CoNiSb6 in C2/m, -1% biaxial strain in the (001) plane / GGA-PBE / near-Fermi-level density of states (DOS, window half-width ≈ 0.4 eV): 0.402 states/eV per atom / elastic strain energy: 2.329 meV per atom / mean in-plane normal stress in the tension-positive convention: -1.544 GPa
MnVO4 in Pmn21 / GGA-PBE / near-Fermi-level density of states (DOS, window half-width ≈ 0.4 eV): 0.335 states/eV per atom / spin polarisation near the Fermi level: 75.26 % / largest single-site spin moment (m_max): 2.471 μ_B
HfMo₂TiO₈ in P2/m, uniaxial ε_[001] = +1.5%, ε_⊥ = 0 / r²SCAN / near-Fermi-level density of states (DOS, window half-width ≈ 0.4 eV): 0.311 states/eV per atom / spin polarisation near the Fermi level: 99.42 % / largest single-site spin moment (m_max): 1.066 μ_B / elastic strain energy: 2.339 meV per atom / σ_uniaxial (tensile > 0): 4.320 GPa
HfZr2TaSe8 in C2/m, +2.4% shear strain between [001] and [010] / GGA-PBEsol (remark: doubtful) / near-Fermi-level density of states (DOS, window half-width ≈ 0.4 eV): 0.284 states/eV per atom
Ni₃S₄ in Fd3̄m / WC / near-Fermi-level density of states (DOS, window half-width ≈ 0.4 eV): 0.626 states/eV per atom
CoNi₂GeSi₂ in Pm, under biaxial strain of +1.5% in the (001) plane / GGA-PBEsol / near-Fermi-level density of states (DOS, window half-width ≈ 0.4 eV): 0.277 states/eV per atom / elastic strain energy: 3.409 meV per atom / mean in-plane normal stress in the tension-positive convention: 3.127 GPa
Sn7SiC8 in P3m1 / WC (remark: doubtful) / near-Fermi-level density of states (DOS, window half-width ≈ 0.4 eV): 0.193 states/eV per atom
Ti₂Al₃C₄ in P6₃/mmc, fixed Hf₂Al₃C₄ cell / r2SCAN+SOC / near-Fermi-level density of states (DOS, window half-width ≈ 0.4 eV): 0.173 states/eV per atom